Computed values

| compound | symmetry | theory | calculated band gap Eg [eV] |
|---|---|---|---|
| LaTi₄P₆O₂₄ | P1, triclinic | HSE06 | 1.39 |
| RbLiZnH4 | P21/m | HSE06 | 5.26 |
| LuCaLi₂F₈ | I-4, tetragonal | r2SCAN | 0.00 |
| Ti₅La₅O₁₇ | Pnnm, orthorhombic | HSE06 | 0.00 |
| KCN₅O₃ | P2/c, monoclinic | r2SCAN | 1.84 |
| PtCo₂ | I4/mmm, tetragonal | HSE06 | 0.00 |
| Rb₂SeBr₄Cl₂ | I4/mmm, tetragonal | HSE06 | 2.44 |
| CaCr(PO4)2 | C2/m | HSE06 | 1.74 |